clean AlN(000-1) surface with aluminum adatoms in a (2×2) arrangement, reaction N2H4(g) → N2H3* + H* (dissociative adsorption; N2H3 goes to the Al adatom and H to the N rest atom) at an adatom and the nearest rest atom (bare Al and bare N), 1.00 nm² cell
functional: r²SCAN+rVV10
remark: this method missed its lab check on barriers
activation barrier (from the adsorbed state): 0.58 eV
transition-state energy (relative to the separated reactants): -1.66 eV
reverse barrier: 1.49 eV

a-SiO<sub>2</sub> with 4.1 Si-CH<sub>3</sub> groups/nm², etch step (*O)2Si(CH3)2 + HF(g) + NH3(g) → (*O)SiF(CH3)2 + *OH + NH3(g) (HF breaking the Si-O back bond, with NH3 as the proton's relay), at the Si that starts bonded to O at 1.64, O at 1.65, C at 1.84 and C at 1.85 Å, whose 1.64 Å bond breaks, 1.45 nm² cell
functional: RPBE//r²SCAN+rVV10
remark: r2SCAN+rVV10 missed its lab check on barriers; may include the release of crowding strain; one patch of a glass that a learned potential made; one site of one small amorphous model
activation barrier (from the adsorbed state): 1.23 eV
transition-state energy (relative to the separated reactants): 0.72 eV
reverse barrier (from the adsorbed products): 1.35 eV

clean GaN(0001) surface with gallium adatoms in a (2×2) arrangement, reaction NH2N(CH3)2(g) → NH2* + N(CH3)2* (dissociative adsorption; NH2 goes to the Ga rest atom and N(CH3)2 to the Ga adatom) at an adatom and the nearest rest atom (bare Ga and bare Ga), 1.05 nm² cell
functional: RPBE//r²SCAN+rVV10
remark: r2SCAN+rVV10 missed its lab check on barriers
activation barrier (from the adsorbed state): 0.79 eV
transition-state energy (relative to the separated reactants): 0.38 eV
reverse barrier: 2.99 eV

bare In<sub>0.5</sub>Ga<sub>0.5</sub>As(110) slab, etch step *GaBr + HBr(g) → *GaBr-Br + H (on 1 As), where Br is shared with Ga (HBr splitting its H-Br bond; once the site has reacted with 1 HBr), 1.46 nm² cell
functional: RPBE//r²SCAN+rVV10
remark: not checked against measurements; a barrierless path may exist; a higher saddle may lie on the way; the alloy is an ordered stand-in; the molecule first splits at other atoms; the saddle covers only a later part of the step
activation barrier (from the start of the path): 0.69 eV
transition-state energy (relative to the separated reactants): -0.10 eV